Calculated properties

We ran DFT-r2SCAN on tetragonal Ga3Zr5 (001) (space group #140) and found that its surface formation energy is 1.7 J/m2.
We ran DFT-r2SCAN on LiNbO3-type SnZnO3 (11-26) (space group #161) (remark: may be polar) and found that its surface formation energy is 1.6 J/m2.
When orthorhombic Zr2HfN (221) (space group #20) is calculated with DFT-r2SCAN, the surface formation energy is 2.2 J/m2.
When tetragonal Sn5Ni5Nb4 (130) (space group #82) (spin-unpolarized) is calculated with DFT-r2SCAN, the surface formation energy is 1.9 J/m2.
When monoclinic CsC2N5 (10-1) (space group #15) is calculated with DFT-r2SCAN, the surface formation energy is 0.1 J/m2.
We ran DFT-r2SCAN on tetragonal Mg6LaGe2 (113) (space group #123) and found that its surface formation energy is 0.8 J/m2.
We ran DFT-r2SCAN on tetragonal Cd4TeS3 (103) (space group #121) and found that its surface formation energy is 0.5 J/m2.
We ran r2SCAN+rVV10 on tetragonal Ir2Nb2Ca (105) (space group #139) and found that its surface formation energy is 2.0 J/m2.
When monoclinic In3SbS6 (201) (space group #11) is calculated with r2SCAN+rVV10, the surface formation energy is 0.3 J/m2.
When the (011) surface of ThAuAl2 (space group Cmcm) is calculated with DFT-r2SCAN, the surface formation energy is 1.2 J/m2.
We ran r2SCAN+rVV10 on tetragonal InGe2Sb (114) (space group #122) and found that its surface formation energy is 0.7 J/m2.
When the (122) surface of Mn3Os13 (space group Amm2) is calculated with DFT-r2SCAN, the surface formation energy is 3.0 J/m2.
When cubic AlIrV6 (321) (space group #200) is calculated with DFT-r2SCAN, the surface formation energy is 3.0 J/m2.
When perovskite SrGeO3 (110) is calculated with DFT-r2SCAN, the surface formation energy is 1.3 J/m2.
We ran DFT-r2SCAN on cubic Mo24W7Sc (331) (space group #225) and found that its surface formation energy is 3.3 J/m2.
We ran DFT-r2SCAN on monoclinic MgAg2GeO4 (10-1) (space group #7) (remark: may be polar) and found that its surface formation energy is 0.9 J/m2.
We ran DFT-r2SCAN on tetragonal Al3CdSr (100) (space group #119) and found that its surface formation energy is 0.9 J/m2.
When the (100) surface of LiRh2Si2 (space group P4/mbm) is calculated with DFT-PBEsol, the surface formation energy is 1.5 J/m2.
When tetragonal Sc2SiTe (100) (space group #141) is calculated with r2SCAN+rVV10, the surface formation energy is 0.7 J/m2.
We ran r2SCAN+rVV10 on the (0001) surface of TiS2 (space group R-3m) and found that its surface formation energy is 0.1 J/m2.
We ran r2SCAN+rVV10 on tetragonal CuAg2GeSe4 (110) (space group #121) and found that its surface formation energy is 0.5 J/m2.
When the (001) surface of MnFe4Si3 (space group Amm2) is calculated with DFT-r2SCAN, the surface formation energy is 2.0 J/m2.
When hexagonal Bi2CoTb6 (0001) (space group #189) is calculated with DFT-r2SCAN, the surface formation energy is 1.0 J/m2.
We ran r2SCAN+rVV10 on the (10-14) surface of Bi4CdTe7 (space group P-3m1) and found that its surface formation energy is 0.4 J/m2.